1. monoclinic ordered GeTe₀.₅S₁.₅ (C2), +0.5% uniaxial strain along [010]: HSE06 strong optical absorption onset E_onset at 10 μm⁻¹ 3.208 eV, reflectivity at 589 nm 19.63 %, refractive index at 589 nm 2.591, k at 589 nm 0.000, refractive index at 193 nm 2.033, k at 193 nm 1.763